single-silanol-terminated (101) surface of α-cristobalite SiO2 with a hydroxyl density of 4.9 nm⁻², etch step (*NH)2(*O)SiF + HCl(g) → (*NH)2SiClF + *OH (HCl breaking the Si-O back bond; NH in place of two of the site's O neighbours), in-plane cell area of 1.63 nm² | HSE06-D3(BJ)//r2SCAN+rVV10 with a CCSD(T) cluster correction (remark: r2SCAN+rVV10 missed its lab check on barriers) | E_a (from the adsorbed state): 2.18 eV | barrier height relative to the separated reactants: 1.70 eV | reverse barrier: 1.17 eV
CaPd2Ge2 (space group #139), r2SCAN-relaxed structure | LAK + Boltzmann transport with a constant mean free path (remark: the same calculation in r2SCAN missed its lab check) | low-field ordinary Hall constant at 295 K for a field applied along the a direction (positive if hole-like): 0.470 ×10⁻¹⁰ m³/C | low-field ordinary R_H (295 K, H ∥ c): 0.922 ×10⁻¹⁰ m³/C | ordinary Hall coefficient R_0 in the weak-field limit at 295 K, averaged over directions (negative for electron-like carriers): 0.621 ×10⁻¹⁰ m³/C
bare Mo(110), reaction C5H13O2Si* + H2O → C5H14O3Si + H* at a full inhibitor layer of trimethoxy(propyl)silane (bound by Si(nPr)(OMe)3 → SiC5H13O2* + CH2O* + ½ H2; 2.0 per nm²), 1.54 nm² cell | r2SCAN+rVV10 (remark: this method missed its lab check on layers' densities and losses; a higher saddle may lie on the way; a lower path may exist) | activation barrier relative to the adsorbed state: 2.12 eV | TS energy relative to separated reactants: 1.52 eV
bare rutile GeO2(110) slab, etch step HCl(g) → Cl (on 1 Ge) + H (on 1 O) (HCl splitting its H-Cl bond, starting over Ge and O), in-plane cell area of 1.07 nm² | r2SCAN+rVV10 (remark: sensitive to the slab's thickness; charges from the smooth valence density) | net charge of the gas-derived atoms from Bader analysis of the adsorbed product state: 0.11 e
m-HfO2, zirconium incorporated on the hafnium sublattice, charge -1, spin 1/2, about C1 symmetry, nucleus: Hf with 7 O at 2.05 to 2.25 Å, 3.57 Å from the atom with the most spin | r2SCAN on HSE06 geometries (remark: hardly checked against measurements for such a metal; the orbital term is left out, and may be large; the isotropic part lacks core polarization) | isotropic component of the ¹⁷⁷Hf hyperfine tensor: 4.73 MHz | axial hyperfine constant b of hafnium-177 with A∥ = a + 2b: 0.32 MHz
gas-phase dissociation Sn(tBu)(NMe2) → Sn(NMe2) + tBu | PBE0-D3(BJ)//ωB97X-D3(BJ) (remark: not checked against measurements) | ΔE_diss(0 K): 1.77 eV
the gas-phase dissociative ionization e⁻ + PMe2 → PMe⁺ + CH3 + 2 e⁻ | ωB97M-V//ωB97X-D3(BJ) (remark: not checked against measurements) | minimum energy thermochemically required for the reaction at 0 K: 11.62 eV
SiCl2F2* on Co/Si-terminated CoSi(100) | r2SCAN+rVV10//rev-vdW-DF2 (remark: the same calculation in rev-vdW-DF2 missed its lab check; an adsorbed state has a lower form, perhaps behind a barrier; the slab's lower magnetic state isn't used) | surface binding energy of the adsorbate, E_b (negative if bound): -0.63 eV | formation energy (gas-phase reference states: HF, SiH4, HCl, H2): -5.05 eV
gas-phase dissociative ionization e⁻ + SiF4(thf) → SiF4 + THF⁺ + 2 e⁻, thf: tetrahydrofuran | ωB97M-V//ωB97X-D3(BJ) (remark: not checked against measurements) | minimum energy thermochemically required for the reaction at 0 K: 9.50 eV
TiSi2 (space group #70), silicon vacancy, a < b < c | DFT-r2SCAN (remark: this method missed its lab check on diffusion in compounds) | a-axis diffusion barrier: 0.41 eV | total activation enthalpy of diffusion along [100], ΔH_f + ΔH_m, at stoichiometry and 300 °C: 2.87 eV | b-axis migration barrier: 0.41 eV | Q_b (formation plus migration), stoichiometric composition at 300 °C: 2.87 eV | migration energy along the c axis: 0.75 eV | E_a of diffusion along [001], formation energy included, stoichiometric material at 300 °C: 3.21 eV
[Al(C5H8NO4)(OH)(H2O)4]⁺ in aqueous solution, octahedral, singlet, ligand bound by 1 carboxyl O, protonated at amine N; ligand, in any protonation state: L-glutamate | B3LYP-D4/C-PCM with no outer waters | O–H bond length of the H with the most positive partial charge: 0.972 Å | zero point energy E_ZP: 680.6 kJ mol⁻¹ | coordination number of the Al center: 6
180° domain wall on (100) in ferroelectric orthorhombic Pca2_1 HfO2 with Ti substituted for Hf at the wall, tetragonal mode preserved across the wall, polar layers in registry, charge state 0, defect at (0, 0, 0) in the nonpolar parent cell, one defect per 51 Å² of wall, wall motion with O remaining inside its cation tetrahedron | HSE06 on r2SCAN+rVV10 geometries (remark: not checked against measurements; depends on the cell's width) | domain-wall motion barrier without the defect, for the same wall area: 0.337 eV
amorphous mixed oxide of indium, gallium and zinc in the atomic proportions 1:3:6, O atom (bonded to 4 Zn; 3.84 Å from the defect) at interstitial H (charge -1; as a hydroxyl; nearest metals Zn at 2.4 Å, Zn at 2.5 Å, Ga at 2.8 Å, Ga at 2.9 Å and Zn at 2.9 Å) | LAK on r2SCAN geometries (remark: such values missed their lab check; a learned potential made the glass; it may ionize in a larger cell; metals trap two of the electrons, and in HSE06 such forms are almost never as stable as charge +1) | nuclear quadrupole coupling constant C_Q of ¹⁷O: -2.17 MHz
TaN (space group #225), random distribution of tantalum vacancies, 6% of Ta sites, equivalent to 2.9 per 100 total lattice sites | DFT-PBEsol (remark: the perfect host distorts too; part may come from the host's own distortion) | root mean square deviation (RMSD) of atomic positions from the lattice sites: 0.14 Å | largest principal strain against the perfect crystal at equal volume (in any cell, uncertain by up to 2 points): 1.3 %
amorphous mixed oxide of indium, gallium and zinc in the atomic proportions 2:3:1, Ga atom (neighbours O at 1.83, 1.84 and 1.87 Å; nearest metal In at 2.95 Å; 1.89 Å from the defect) with the most spin in its sphere at an O vacancy holding one H (charge 0; as H on metal; the missing O was bonded to 1 In and 2 Ga; nearest metals Ga at 1.9 Å, In at 1.9 Å, Ga at 2.1 Å, Ga at 3.1 Å and Ga at 3.6 Å) | DFT-r2SCAN (remark: not checked against measurements; a learned potential made the glass; this method's Ga and In couplings were 30 to 70% too small in two measured radicals; the isotropic part lacks core polarization; this form is never the stable one in HSE06) | Fermi contact term of the ⁶⁹Ga nucleus: 1740 MHz | ⁶⁹Ga principal hyperfine coupling (smallest in magnitude): 1680 MHz | ⁶⁹Ga hyperfine coupling A_yy (intermediate-magnitude principal value): 1681 MHz | ⁶⁹Ga hyperfine coupling A_zz (largest-magnitude principal value): 1859 MHz
bare TiN(100), reaction Si(nPr)Cl3 → SiC3H7Cl2* + Cl* (Si(nPr)Cl3 = trichloro(propyl)silane), 1.16 nm² cell | optB88-vdW//r2SCAN+rVV10 (remark: r2SCAN+rVV10 missed its lab check on barriers; its electronic state is in doubt) | activation barrier relative to the adsorbed state: 1.25 eV | TS energy relative to separated reactants: -0.56 eV